Simulation summary

When AlHMe2 adsorbed on bare monoclinic HfO2(-111) (coverage 0.76 per nm², intact) is calculated with r²SCAN+rVV10, the shortest H-Hf bond length between adsorbate and surface is 2.03 Å, the shortest Al-O bond length between adsorbate and surface is 1.79 Å, the largest Al-H bond length change, adsorbed minus free molecule is 0.130 Å, the largest Al-C bond length change, adsorbed minus free molecule is 0.047 Å and the largest C-H bond length change, adsorbed minus free molecule is 0.011 Å.